DFT results

With ωB97M-V/SMD//B3LYP-D4 with no outer waters, we obtain for [VOF2(HF)2(H2O)]⁺(aq) (geometry: distorted octahedral, multiplicity: 1) a minimum vanadium–fluorine Wiberg bond index of 0.83, a greatest Wiberg index W(V–F) of 0.88, a lowest Wiberg bond order from V to HF of 0.09, a highest Wiberg bond order from V to HF of 0.17, a WBI for the terminal V–oxo bond of 2.27 and a V–O(H2O) WBI of 0.46.
With LAK on r2SCAN geometries, we obtain for a Ga atom (bonded to 4 O; 3.52 Å from the defect) at interstitial H (charge -1; as a hydroxyl; nearest metals Zn at 2.6 Å, In at 2.7 Å, Ga at 2.7 Å, Zn at 2.8 Å and Ga at 2.9 Å) in amorphous InGaZnO4 with a low mass density of 4.75 g cm⁻³ (remark: such values missed their lab check; a learned potential made the glass; metals trap two of the electrons, and in HSE06 such forms are almost never as stable as charge +1; includes a lasting rearrangement of the glass; the sign means little, as η is near 1) a C_Q(⁷¹Ga) of -16.6 MHz.